According to DFT (r2SCAN), a (100) film of Al₂BP₃ (ca. 7 Å thick, in the ordered crystal's own setting, outermost P sites occupied by N) has an EA of 3.97 eV.

At the DFT (r2SCAN) level, the AsIn₅Sb₄ (010) surface (Cm) (film 6.8 angstroms in thickness) shows an E_surf of 0.48 J m-2.

According to SCAN+rVV10, SbSc₅Te₄ (I4/m) has a density of states N(E) averaged over approximately EF ± 0.4 eV of 0.679 states/eV per atom.

According to DFT (PBEsol), the LaRhSi₂ (100) surface (P2₁/m) (film 8.8 angstroms in thickness) has a density of states N(E) averaged over approximately EF ± 0.2 eV of 0.501 states/eV per atom.

At the HISS level, the Ge₂LaNi₂Zr (112̄0) surface (P3̄m1) (film 8.3 angstroms in thickness) shows a theoretical band gap Eg of 0.00 eV.

At the DFT (r2SCAN) level, AlO₈ScV₂ (I4̄m2) shows an atomic volume of 11.0 Å^3/atom.

According to PET-MAD-S 1.6 (machine-learned potential), a neutral Rh vacancy (site 1 of 3) in Sr2Rh4Sn3Bi (P-4m2) (30-atom cell, from the pure elements) has an energy of formation of 0.66 eV.

At the hybrid DFT (HSE06) level, Bi₁₂Ge₃Si₂Te₁₉ (Cm) (dopants close together) shows a theoretical widest gap in the density of states around EF of 0.214 eV and a theoretical HOMO-LUMO gap of 0.214 eV.

At the r2SCAN+rVV10 level, a Bi dopant on a Sb site (3-fold site) in Sb₄Te₇Y (P3̄m1) (1 out of 12) shows a density of states N(E) averaged over approximately EF ± 0.4 eV of 0.390 states/eV per atom.

According to DFT (r2SCAN), the AgCl₆Cs₂Ga (110) surface (Fm3̄m) (film 10.8 angstroms in thickness) has an EA of 4.58 eV.

According to PET-MAD-S 1.6 (machine-learned potential), the N₅Sc₄Zr (010) surface (Immm) (film 8.9 angstroms in thickness) has an E_surf of 1.51 J m-2.

At the MACE-MPA-0 (machine-learned potential) level, Ga₂O₄SSb₂Se (I4mm) (remark: doubtful: the cell and its end members may not have kept one structure) shows a mixing enthalpy with respect to P4mm SbGaO₂S and P4mm SbGaO₂Se of 6.487 meV per atom.

At the OFR2 level, a neutral Au antisite on the Zn site in Au₄MgScZn₂ (R3̄m) (32-site supercell, all Δμ = 0 relative to the elemental phases) (remark: doubtful: it includes the strain energy of another functional's geometry) shows an energy of formation of -0.19 eV.

According to mBEEF, a neutral Zr-on-Nb antisite in Zr4TiNbN6 (P3m1) (48-atom cell, from the pure elements) (remark: doubtful: it includes the strain energy of another functional's geometry) has an energy of formation of -1.93 eV.

At the MS0 level, a neutral O interstitial in Mg3CdZn3O7 (Cm) (28-atom cell, from the pure elements) (remark: doubtful: it includes the strain energy of another functional's geometry) shows an energy of formation of 1.06 eV.

At the DFT (r2SCAN) level, Mg₃Se₇Zn₄ (R3m) shows a lattice parameter along the a axis of 4.083 Å and a unit-cell edge length c of 70.38 Å.